When BiScO2 (space group R-3m, rhombohedral) is calculated with r2SCAN meta-GGA, the bulk modulus is 131 GPa.
When K2CdO2 (space group Pbcn, orthorhombic) is calculated with r2SCAN+rVV10, the bulk modulus is 49 GPa.
We ran r2SCAN+rVV10 on Rb2Pt2In (space group Immm, orthorhombic) and found that its bulk modulus is 49 GPa.
We ran r2SCAN meta-GGA on caesium tetrafluoroaluminate (space group I41/a, tetragonal) and found that its bulk modulus is 19 GPa.
We ran DFT (PBEsol) on B2 ruthenium monoaluminide and found that its bulk modulus is 221 GPa. In the lab, it shows a bulk modulus of 208 GPa.
We ran r2SCAN meta-GGA on Cs2CaHgF6 (space group R3) and found that its bulk modulus is 24 GPa.
We ran r2SCAN meta-GGA on Sc3HfN (space group P-3m1, trigonal) and found that its bulk modulus is 92 GPa.
We ran DFT (PBEsol) on CePt3 (space group Pm-3m) and found that its bulk modulus is 200 GPa.
When Ca2CuSbTe (space group P63/mmc) is calculated with r2SCAN+rVV10, the bulk modulus is 52 GPa.
We ran r2SCAN meta-GGA on Ho2CrO6 (space group C2/c, monoclinic) and found that its bulk modulus is 134 GPa.
When KTa14Nb4Se4 (space group P4/mmm, tetragonal) is calculated with r2SCAN meta-GGA, the bulk modulus is 85 GPa.
When Zr3WOs3 (space group R-3, rhombohedral) is calculated with r2SCAN meta-GGA, the bulk modulus is 227 GPa.